DFT results

cubic TiTaMoRh (F-43m, cubic); r²SCAN; real part of the dielectric function at 633 nm 16; imaginary part of the relative permittivity at 633 nm 33
orthorhombic La2Ni8As (Amm2, orthorhombic); r²SCAN; Bader partial charge averaged over La sites 1.47 e; Bader partial charge averaged over Ni sites -0.29 e; Bader partial charge averaged over As sites -0.65 e
monoclinic Na3GaRh2O6 (C2/m, monoclinic); r²SCAN; hole effective mass at 2° from the a axis 4.3 mₑ; m*_h,b 4.6 mₑ; m* of holes at 2° from the normal to (001) 31 mₑ
rhombohedral ZrBr2 (R3m, rhombohedral); r2SCAN+rVV10; E above hull 0.0 meV atom⁻¹; atomization energy per atom 4.50 eV per atom; ρ 5.59 g/cm³ [observed: ZrBr2 (phase not stated): density = 5 g/cm³]
trigonal HgVAsO6 (P312, trigonal); r²SCAN; As–O nearest-neighbor distance 1.83 angstrom; V–O nearest-neighbor distance 1.87 angstrom; Hg–O nearest-neighbor distance 2.37 angstrom
hexagonal LaSc5In3 (P-62m, hexagonal); r²SCAN; g(E_F) 0.74 per eV per atom
tetragonal MoMnPt2 (P4/mmm, tetragonal); r²SCAN (remark: metallic, and in good metals electrons carry most of the heat); K/G 1.73; compressional wave velocity 5.10 km/s; transverse sound velocity 2.91 km/s; mean sound velocity v_m 3.24 km/s; Debye temperature T_D 391 K; minimum lattice thermal conductivity κ_min 1.0 W m⁻¹ K⁻¹
monoclinic La5In2 (C2/c, monoclinic); r²SCAN; g(E_F) 1.04 per eV per atom
monoclinic C2H4K2N8O2 (P2_1/c, monoclinic); r2SCAN+rVV10; O-site V_zz -13.0 ×10²¹ V/m²; EFG asymmetry parameter η at the O site 0.76; O NQCC (absolute value) 8.08 MHz; highest nuclear quadrupole resonance frequency of oxygen 2.22 MHz
monoclinic CaPd3Bi2 (C2/m, monoclinic); r²SCAN; Ca-site V_zz -1.40 ×10²¹ V/m²; EFG asymmetry parameter η at the Ca site 0.73; Ca NQCC (absolute value) 1.38 MHz; highest nuclear quadrupole resonance frequency of calcium 0.279 MHz
cubic Cr6RuSi (Pm-3, cubic); r²SCAN; Fermi-level DOS projected onto Cr 3d orbitals (per eV per Cr atom) 0.20; Fermi-level DOS projected onto Ru 4d orbitals (per eV per Ru atom) 0.20; Fermi-level DOS projected onto Si 3p orbitals (per eV per Si atom) 0.053
trigonal Sc3Pd2Pt (P-3m1, trigonal); r²SCAN; mean Sc Bader volume 10.6 Å3; mean Pd Bader volume 23.8 Å3; mean Pt Bader volume 27.4 Å3
trigonal Nd2O2Se (P-3m1, trigonal); r²SCAN; O-site V_zz -1.59 ×10²¹ V/m²; EFG asymmetry parameter η at the O site 0.00; O NQCC (absolute value) 0.987 MHz; highest nuclear quadrupole resonance frequency of oxygen 0.296 MHz; Se-site V_zz 4.66 ×10²¹ V/m²; EFG asymmetry parameter η at the Se site 0.00
orthorhombic V12FeGa3 (Pmmm, orthorhombic); r²SCAN; slope of ln(magnetic moment) vs. ln(volume) 7.83; bulk modulus (K) 174 GPa
monoclinic Ca8AuIn2 (C2/m, monoclinic); r²SCAN; atomic volume 32.3 Å³ per atom
Han purple (BaCuSi2O6) (I4/mmm, tetragonal); r²SCAN; maximum local spin magnetic moment μ_spin within a sphere 0.67 μ_B
monoclinic Mn2Hf3S8 (C2/m, monoclinic); r2SCAN shifted to the HSE06 gap; refractive index at 589 nm in a direction 28° from the a axis 3.07; refractive index along the b axis at 589 nm 3.21; refractive index n for 589 nm light polarised at 33° to the c axis 3.35
cubic Sr4YTi3O12 (Im-3m, cubic); r²SCAN; Fermi-level DOS projected onto Sr 4d orbitals (per eV per Sr atom) 0.027; Fermi-level DOS projected onto Y 4d orbitals (per eV per Y atom) 0.003; Fermi-level DOS projected onto Ti 3d orbitals (per eV per Ti atom) 0.003; Fermi-level DOS projected onto O 2p orbitals (per eV per O atom) 0.48
hexagonal Y3RhPd2In3 (P-62m, hexagonal); r²SCAN; g(E_F) 0.81 per eV per atom
tetragonal MgTiPd2Bi2 (I-42d, tetragonal); r2SCAN shifted to the HSE06 gap + spin-orbit coupling; calculated E_onset − E_g 0.05 eV; direct optical absorption onset E_onset at 10 μm⁻¹ 0.70 eV; 589 nm absorption coefficient due to k-conserving transitions 50 per μm; photovoltaic efficiency limit of a 0.5 μm film from direct optical transitions 3.2 %
cubic Ba2MnIrO6 (Fm-3m, cubic); r2SCAN+U; μ_Mn 4.13 μ_B; μ_Ir -1.06 μ_B; μ_O -0.16 μ_B
Ca2NiGa (R3m); r2SCAN+rVV10; atomic volume 26.8 Å³ per atom
tetragonal CaCu2Ga2 (I4/mmm, tetragonal); r²SCAN; Cu NQCC (absolute value) 5.56 MHz; highest nuclear quadrupole resonance frequency of copper 2.78 MHz; Ga-site V_zz 2.89 ×10²¹ V/m²; EFG asymmetry parameter η at the Ga site 0.00; Ga NQCC (absolute value) 12.0 MHz; highest nuclear quadrupole resonance frequency of gallium 5.98 MHz
rhombohedral K3Ag3As2 (R-3m, rhombohedral); r2SCAN+rVV10; dE_g/dP -82.6 meV/GPa; calculated bandgap volume deformation potential α_V 2.41 eV; calculated direct band gap deformation potential ∂E_g,dir/∂ln V 2.41 eV; bulk modulus (K) 29.1 GPa
monoclinic Y2Rh2Sn3 (C2/m, monoclinic); r²SCAN; mean Y Bader volume 16.4 Å3; mean Rh Bader volume 23.4 Å3; mean Sn Bader volume 24.0 Å3
triclinic C12H12BiCl3N2 (P-1, triclinic); r2SCAN+rVV10; rigidity modulus 6.8 GPa; Young's modulus of elasticity 18.0 GPa; Poisson's ratio 0.32; ρ 2.29 g/cm³; bulk modulus (K) 11.6 GPa; elastic anisotropy (universal index) 18
monoclinic Y5GeSe5 (C2/m, monoclinic); r2SCAN+rVV10; Ge-site V_zz 2.16 ×10²¹ V/m²; EFG asymmetry parameter η at the Ge site 0.36; Ge NQCC (absolute value) 10.3 MHz; highest nuclear quadrupole resonance frequency of germanium 1.69 MHz
cubic CrFeAl2 (Fm-3m, cubic); r²SCAN; real part of the dielectric function at 633 nm 6.4; imaginary part of the relative permittivity at 633 nm 12
orthorhombic K2GeO3 (Cmc2_1, orthorhombic); r2SCAN + spin-orbit coupling; r2SCAN band gap with spin-orbit coupling 3.79 eV
cubic PaRh3H (Pm-3m, cubic); r²SCAN; 1s-projected electron count per H site in the occupied bands 1.0; H 1s-band center vs. E_F (occupied states) -7.88 eV
tetragonal NbV2Rh (P4_2/mmc, tetragonal); r²SCAN; imaginary part of the interband dielectric function at 3 eV 18; imaginary part of the interband dielectric function at 5 eV 9.7
YPt4In4 (P63/mmc); r²SCAN; imaginary part of the interband dielectric function at 0.5 eV 54; imaginary part of the interband dielectric function at 0.75 eV 36; imaginary part of the interband dielectric function at 1 eV 26; imaginary part of the interband dielectric function at 1.25 eV 17; imaginary part of the interband dielectric function at 1.5 eV 18; imaginary part of the interband dielectric function at 2 eV 16